{"compound": "monoclinic RbLaSiSe4", "space_group": "P2_1", "method": "r²SCAN+rVV10 shifted to the HSE06 gap", "principal refractive index at 589 nm (axis nearly normal to the ab plane)": 2.36, "refractive index nb at 589 nm": 2.45, "RI at 589 nm (vibration direction 9° from a)": 2.48}